Formula, Symmetry, System, Theory, Remark, Highest zone-center phonon [cm-1]
MgCdTe2, R3m, on the lattice of MgZnTe2, BLYP, without LO-TO splitting, 261